Simulation summary

Task: estimate the harmonic transition-state theory on rev-vdW-DF2 result for the reaction Rh(CH3NC(CH2)NCH3)(CO)2* → Rh(CO)2* + CH3NC(CH2)NCH3* on Si-terminated MnP-type RhSi(011) (axes b < a < c) (remark: this method missed its lab check on barriers).
Answer: log10 k_fwd (s⁻¹) at 200 °C 10.0, log10 k_fwd (s⁻¹) at 300 °C 10.5, log10 k_fwd (s⁻¹) at 400 °C 11.0 and log₁₀(k_−1/s⁻¹), reverse step, per site with θ = 1 for each reacting adsorbate, T = 300 °C 7.6

Task: estimate the ωB97M-V//ωB97X-D3(BJ) result for gaseous NbMe5 (name: pentamethylniobium).
Answer: Nb(4d) character of the attached electron's orbital at the anion's equilibrium geometry 88 %, H(1s) character of the attached electron's orbital at the anion's equilibrium geometry 9 % and rms radius of the anion orbital holding the extra electron after geometry relaxation 1.5 angstrom

Task: estimate the DD-r²SCAN result for C on O's site next to interstitial H in monoclinic HfO2 in P21/c (on the O site with 3 Hf neighbours at a mean 2.08 Å, net spin 0 μB at charge +1 and 1 μB at charge 0) (remark: it has rearranged away from the named sites; a lower electronic state was found; one charge is never the lowest (negative U); one vibration describes it poorly; such values missed their lab check).
Answer: HR factor, q = +1, starting at the q = 0 geometry 32, effective harmonic phonon energy of the q = +1 potential energy curve in the +1/0 configuration coordinate diagram 71 meV and effective harmonic phonon energy of the q = 0 potential energy curve in the +1/0 configuration coordinate diagram 50 meV

Q: What does DD-RSH-CAM give for Al on W's site in WO3 in P21/c (remark: this charge state isn't settled)?
A: The minimum Al–O interatomic distance in charge state 0 is 1.73 angstrom, the Al dopant offset from the lattice site at q = 0 is 0.52 angstrom, the minimum Al–O interatomic distance in charge state -2 is 1.87 angstrom, the Al dopant offset from the lattice site at q = -2 is 0.26 angstrom, the minimum Al–O interatomic distance in charge state -3 is 1.83 angstrom and the Al dopant offset from the lattice site at q = -3 is 0.06 angstrom.

Task: estimate the optB88-vdW//rev-vdW-DF2 result for the surface reaction CH3C(CH)N(ads) + O(ads) → CH2C(CH)N(ads) + OH(ads) on Mo(111) (remark: not checked against measurements).
Answer: reaction energy with each species adsorbed separately 0.80 eV

Task: estimate the scalar-relativistic r²SCAN result for a neutral Sc atom interacting with a neutral Mo atom in vacuum (lowest-lying state found, unrestricted orbitals) (remark: spin-contaminated, so the true ground state's may differ).
Answer: 2M_S at R = 2 Å 3

Task: estimate the PBEsol + a Boltzmann size-effect model result for orthorhombic Ni3Sn in No. 59 (orientation-averaged, single crystal, totally diffuse boundaries (p = 0), setting with a < b) (remark: not checked against measurements; its bulk resistivity comes from a calculation that missed its lab check).
Answer: ρ(295 K) of a square wire, w = h = 5 nm 28.0 μΩ·cm, ρ(295 K) of a square wire, w = h = 10 nm 17.7 μΩ·cm, ρ(295 K) of a square wire, w = h = 20 nm 12.5 μΩ·cm and ρ(295 K) of a square wire, w = h = 50 nm 9.37 μΩ·cm

Q: What does CCSD(T)//ωB97X-D3(BJ) give for the gas-phase ion-pair formation e⁻ + B(vinyl) → B⁺ + C2H3⁻ + e⁻ (remark: not checked against measurements)?
A: The Eth (thermochemical, 0 K) is 11.78 eV.

Task: estimate the ωB97M-V/C-PCM//B3LYP-D4 result for the aqueous cleavage of the Al-O bond of Al(OH)2(H2O)-OSi(OH)3 (a cluster model of a silicate of Al) by oxalic acid (3 additional explicit H₂O, etchant at 1 mol L⁻¹, path starting with binding of the new group at the metal center) (remark: this method missed its lab check; the metal has fewer neighbors than in many solids, so may react far more easily than its film; the metal may hold too few waters; ωB97M-V's barriers on metals are below measured ones; forms with a further bridge, which can be much lower, were left out).
Answer: overall free-energy barrier ΔG‡ (25 °C, largest climb from the reactants or any earlier minimum) 65.6 kJ mol⁻¹ and log10 of the per-bond transition state theory rate in s⁻¹ at 25 °C in 1 M etchant 1.3

Task: estimate the r2SCAN result for an O atom (bonded to 1 In and 2 Ga; to 1 In, 1 Ga and 1 Zn without the defect; 2.35 Å from the defect) at an O vacancy holding two H (charge +2; as one H on metal and a hydroxyl; the missing O was bonded to 2 In and 2 Zn; nearest metals Zn at 1.7 Å, Zn at 1.9 Å, In at 2.9 Å, In at 3.4 Å and Ga at 3.5 Å) in amorphous InGaZnO4 (cooled at 270 K/ps) (remark: such values missed their lab check; a learned potential made the glass; includes a lasting rearrangement of the glass).
Answer: ¹⁷O C_Q 5.62 MHz and electric-field-gradient (EFG) asymmetry η 0.73

Task: estimate the optB88-vdW//rev-vdW-DF2 result for the reaction CCHCHC* → 2 CHC* on N/Ti-terminated TiN(100) (remark: the same calculation in rev-vdW-DF2 missed its lab check; a much lower path may exist).
Answer: barrier height from the adsorbed reactant to the transition state 1.74 eV

Q: What does r²SCAN+rVV10 give for the reaction O-[C2H6ClSi]* + MoO2Cl2 → O-MoOCl2(O[C2H6ClSi])* at a full inhibitor layer of dichlorodimethylsilane (bound by SiMe2Cl2 + H* → SiC2H6Cl* + HCl; 3.6 per nm²), less one molecule per cell, on a-Al2O3 (7.2 OH/nm²) (1.11 nm² surface unit cell) (remark: one patch of a glass that a learned potential made; the slab has a lower form)?
A: The Bader atomic charge of the Si atom taking part in the reaction, at the transition state is 3.02 e and the Bader atomic charge of the Mo atom taking part in the reaction, at the transition state is 2.61 e.

Task: estimate the scalar-relativistic MP2 result for a neutral Y atom interacting with a neutral Nb atom in vacuum (lowest electronic state obtained, classical binary collision, repulsive part of the potential only, energy in the centre-of-mass frame) (remark: not checked against measurements; less sure, as one determinant describes the pair poorly; far from CCSD(T), as second order isn't enough).
Answer: diffusion cross section at 100 eV 4.75 Å², diffusion cross section at 300 eV 3.07 Å², diffusion cross section at 1000 eV 1.68 Å² and diffusion cross section at 3000 eV 0.868 Å²

Task: estimate the HSE06 result for an N dangling bond (backed by two Si) near the interface of Si3N4 on the polar faces of Al0.25Ga0.75N (3.4 Å into the amorphous Si3N4 from interface 2, the N face, (000-1), of Al0.25Ga0.75N against Si3N4) (remark: one site in one model).
Answer: total spin moment in charge state 0 1 Bohr magnetons, length of the shortest bond formed by the N atom, with Si, charge state 0 1.741 angstrom, atomic charge of N in the intrinsic atomic orbital basis, charge state 0 -0.82 e and Hirshfeld spin moment of the N atom carrying the most spin, charge state 0 0.65 Bohr magnetons

Task: estimate the one-shot HSE06 on r²SCAN+rVV10 orbitals and geometries result for a free-standing ZrO2 slab (parent phase: monoclinic P21/c, orientation: (110), cation layers: 8) (after adsorption of 1 NH3 per 39 Å² on each of the two surfaces) (remark: not checked against measurements; sensitive to the arrangement of H).
Answer: shift in bulk-based ionization potential from the bare-slab value (averaged over both surfaces) -1.21 eV

Q: What does rev-vdW-DF2 give for substitutional Mo at the Co site 4.3 Å below the Co/Si-terminated CoSi(100) surface?
A: The perpendicular height of molybdenum measured from the outermost atoms of the clean surface is -4.26 angstrom, the shift of Mo from its lattice site is 0.10 angstrom, the shortest Mo–Si distance is 2.37 angstrom, the shortest Mo–Co distance is 2.73 angstrom, the Bader effective charge of Mo is -0.02 e and the maximum host-atom displacement is 0.16 angstrom.